Simulation summary

crystal & system & theory & lattice constant (fixed at the monolayer value) [Å] & potential step (top vacuum minus bottom vacuum) [mV] & 2D electric polarization along the upward surface normal [pC/m] \\
\hline
5-layer WSe$_{2}$ slab with the stacking sequence AbA-CaC-AbA-CaC-AbA & sites lettered from the bottom, anions in capitals & r²SCAN+rVV10 & 3.303 & 0.0 & 0.000 \\